DFT results

zinc-blende GaSb (F-43m), Mg on Ga's site | DD-RSH-CAM + a hydrogenic model with r²SCAN's band mass (remark: an unsure finite-size correction; spin-orbit coupling matters here, and is left out; this method missed its lab check) | charge-state transition level (-1/0) referenced to the VBM: 0.02 eV | charge-state transition level (-1/0) under the CBM: 1.00 eV
Cl on Se's site beside Cl on Se's site in the same plane in free-standing monolayer 2H-WSe2 | rev-vdW-DF2 (remark: such values missed their lab check) | charge-state transition level (+1/+2) referenced to the VBM: 0.15 eV | charge-state transition level (+1/+2) under the CBM: 1.45 eV | vacuum-aligned ε(+2/+1): -5.17 eV | charge-state transition level (0/+1) referenced to the VBM: 0.67 eV | charge-state transition level (0/+1) under the CBM: 0.93 eV | vacuum-aligned ε(+1/0): -4.65 eV
extra S atom at an in-layer interstitial site of free-standing ML 2H-WS2 at 2% tensile biaxial strain | HSE06 (remark: the same atoms are lower as another defect; such values missed their lab check) | charge-state transition level (0/+1) referenced to the VBM: 0.28 eV | charge-state transition level (0/+1) under the CBM: 1.60 eV | vacuum-aligned ε(+1/0): -5.75 eV
single Ga impurity in porous organosilicate glass (SiCOH) with methyl groups numbering two-thirds of the Si atoms, ensemble mean over amorphous models, lowest-energy site in each | r²SCAN (remark: not checked against measurements; the glass is a bond-switching model; inside a band) | charge-state transition level (+1/+2) referenced to the VBM: -0.45 eV
bixbyite In2O3 (#206), iron atom occupying an indium lattice site, 6-fold O-coordinated In site, mean distance 2.18 Å, total magnetic moment 3 μB for q = +2 and 4 μB for q = +1, metastable configuration for q = +1 | HSE06 (remark: the host itself traps this carrier about as well) | charge-state transition level (+1/+2) referenced to the VBM: 0.40 eV | charge-state transition level (+1/+2) under the CBM: 2.21 eV
YAG (Y3Al5O12), zirconium atom occupying an yttrium lattice site | G0W0@r²SCAN + r²SCAN relaxation energies (remark: less sure for a partly filled d or f shell; a charge may not be stable; the carriers may be the host's own; the host's gap may be too narrow; a doubtful quasiparticle; not converged with the cell's size; not checked against measurements) | charge-state transition level (-1/0) referenced to the VBM: 6.83 eV
zinc-blende GeSi (#216), arsenic atom occupying a silicon lattice site | DD-RSH-CAM (remark: a less sure level; may be too deep; this method missed its lab check) | charge-state transition level (0/+1) referenced to the VBM: 1.00 eV | charge-state transition level (0/+1) under the CBM: 0.01 eV
HfZrO4 (#65), tungsten interstitial defect | r²SCAN with HSE06 band edges (remark: a lower state may be missing; spin-orbit coupling matters here, and is left out; less sure for a partly filled d or f shell; an unsure finite-size correction; a charge may not be stable; the host's gap may be too narrow) | charge-state transition level (+5/+6) referenced to the VBM: 2.27 eV | charge-state transition level (+5/+6) under the CBM: 3.03 eV | charge-state transition level (+4/+5) referenced to the VBM: 2.45 eV | charge-state transition level (+4/+5) under the CBM: 2.85 eV
4H-SiC (P63mc), interstitial Ir, net spin 1 μB at charge +2 and 0 μB at charge +1, in a metastable form at charge +1 | r²SCAN (remark: one charge is never the lowest (negative U); this method missed its lab check) | charge-state transition level (+1/+2) referenced to the VBM: 1.23 eV | charge-state transition level (+1/+2) under the CBM: 1.38 eV
extra Cu atom in ordinary-density amorphous SiO2 built by bond switching, ensemble mean over amorphous models, lowest-energy site in each | PBEsol on r²SCAN geometries (remark: not checked against measurements; the glass is a bond-switching model) | charge-state transition level (+1/+2) referenced to the VBM: 0.07 eV | charge-state transition level (-1/+1) referenced to the VBM: 3.85 eV
Mo-substitutional Pt in freestanding ML 2H-MoTe2 | HSE06 (remark: such values missed their lab check) | charge-state transition level (+1/+2) referenced to the VBM: -0.22 eV | charge-state transition level (+1/+2) under the CBM: 1.79 eV | vacuum-aligned ε(+2/+1): -5.44 eV | charge-state transition level (0/+1) referenced to the VBM: 0.29 eV | charge-state transition level (0/+1) under the CBM: 1.28 eV | vacuum-aligned ε(+1/0): -4.93 eV
Si, selenium substitutional | HSE06 | charge-state transition level (+1/+2) referenced to the VBM: 0.49 eV | charge-state transition level (+1/+2) under the CBM: 0.65 eV | charge-state transition level (0/+1) referenced to the VBM: 0.86 eV | charge-state transition level (0/+1) under the CBM: 0.29 eV; vs expt.: Si (Fd-3m): defect level below the conduction band 593.2 meV (for Se, double donor, second donor level (+/++), optical, optical absorption), defect level below the conduction band 593.3 meV (for Se, isolated double donor, +/2+, 1s(A1) ground state), defect level below the conduction band 306.63 meV (for Se, neutral substitutional donor, ground state 1s(A1), photothermal ionisation spectroscopy), defect level below the conduction band 306.7 meV (for Se, donor, optical ionisation energy)
alpha-GeSe, nickel interstitial defect | G0W0@r²SCAN + r²SCAN+rVV10 relaxation energies (remark: a lower state may be missing; less sure for a partly filled d or f shell; not converged with the cell's size; not checked against measurements) | charge-state transition level (0/+1) referenced to the VBM: 0.56 eV
single Zn atom inserted into an amorphous SiCN:H network with 21 at.% H, ensemble mean over amorphous models, lowest-energy site in each | HSE06 on r²SCAN geometries (remark: not checked against measurements; the glass is a bond-switching model; the guest binds to a flaw of the glass in some cells) | charge-state transition level (0/+2) referenced to the VBM: 1.20 eV
rhombohedral YOF (R-3m), B on F's site | HSE06 (remark: the host's gap may be too narrow) | charge-state transition level (+2/+4) referenced to the VBM: 4.20 eV | charge-state transition level (+2/+4) under the CBM: 2.43 eV | charge-state transition level (-2/0) referenced to the VBM: 5.17 eV | charge-state transition level (-2/0) under the CBM: 1.46 eV
α-quartz SiO2 (P3221), Sb on Si's site, in its lowest form at each charge | DD-r²SCAN (remark: not checked against measurements) | charge-state transition level (0/+1) referenced to the VBM: 5.44 eV | dε(+1/0)/dP, referenced to the VBM: 82 meV/GPa | pressure coefficient of the energy separation from the (+1/0) level up to the CBM: 46 meV/GPa